K3GeF7 [P4/mbm, No. 127] by r²SCAN shifted to the HSE06 gap -> RI (long-wavelength limit) 1.41, optical permittivity ε_opt 1.98, index of refraction n for 589 nm light 1.41, optical anisotropy Δn in the long-wavelength limit 0.004, birefringence (λ = 589 nm) 0.004, Abbe coefficient 110
Ba12Sr3Mg [P4/mmm, No. 123] by r²SCAN -> atomic volume 61 Å^3/atom
Pd9ZnSb2 [P4/mmm, No. 123] by r²SCAN -> worst-axis ρ0λ 43.5 ×10⁻¹⁶ Ω m²
C12H14CoF2N2O8 [C2/m] by r²SCAN+rVV10 -> density of states effective mass for electrons 18 m_0, effective conduction band density of states (300 K) 1.9e+21 per cm³, separation between the lowest conduction band and the next one of the same spin 0.25 eV, separation between Ec↑ and Ec↓ 0.27 eV, mh* 12 m_0, density-of-states mass md* for holes 6.4 m_0
Sr2AuGa7 [P-4m2, No. 115] by r²SCAN -> worst-axis ρ0λ 34.2 ×10⁻¹⁶ Ω m²
Tl2MnZr2Se6 [C2/m] by r²SCAN+rVV10 -> hole effective mass mh* at 8° to the [101] axis 0.26 m_0, hole effective mass mh* at 19° to the [10−1] axis 1.7 m_0, effective hole mass parallel to b 2.2 m_0
C24H24CoN6O4 [P-1, No. 2] by r²SCAN+rVV10 -> incompressibility 21 GPa
MgPd3Sn [C2/c, No. 15] by r²SCAN -> interband ε2 at 3 eV 6.9, interband ε2 at 5 eV 5.5